Computed values

Within DFT (r2SCAN), C-doped antipolar orthorhombic Pbca ZrO2 with 6.25% of the cation sites occupied by C (zero stress, one Zr30C2O64 special quasirandom structure (SQS)) (remark: not checked against measurements) is found to have a shortest lattice parameter of the pseudocubic cell of 5.063 Å, a middle pseudocubic lattice parameter of 5.105 Å and a longest pseudocubic lattice parameter of 5.259 Å.
Within DFT (PBEsol), tetragonal (P42/nmc) Hf0.5Zr0.5O2 with Ba on 6.25% of the cation sites and compensating vacancies on 3.12% of the O sites (clamped to the polar phase's (001) plane at -2% biaxial strain, in its own lowest orientation, one quasi-random Hf15Zr15Ba2O62 cell) (remark: not checked against measurements; the tetragonal cell is distorted, and is tetragonal only on average) is found to have a shortest lattice parameter of the pseudocubic cell of 4.932 Å, a middle pseudocubic lattice parameter of 5.180 Å and a longest pseudocubic lattice parameter of 5.239 Å.